DFT results

transition state of the gas-phase protolysis NiCp(NO) + HCOOH → Ni(HCOO)(NO) + CpH, singlet-state reaction / ωB97X-D3(BJ) (remark: spin-contaminated) / Ni-C distance (breaking bond): 2.15 Å / Ni-C Mayer bond order (breaking bond): 1.16 / H-O distance (breaking bond): 1.35 Å / H-O Mayer bond order (breaking bond): 0.35 / Ni-O distance (forming bond): 2.00 Å / Ni-O Mayer bond order (forming bond): 0.46